DFT results

## cubic PbS(110) on top of orthorhombic YAlO3(100)
r2SCAN+rVV10 results
work per unit area to separate the interface into two free surfaces: 0.70 J m⁻²
shortest distance across the interface: 2.39 Å
interface dipole (ID): -0.12 eV

## rocksaline MgMoN2(0001) on top of tetragonal Zr3GeO8(101)
r2SCAN+rVV10 results
work per unit area to separate the interface into two free surfaces: 3.35 J m⁻²
shortest distance across the interface: 1.91 Å
interface dipole (ID): 0.13 eV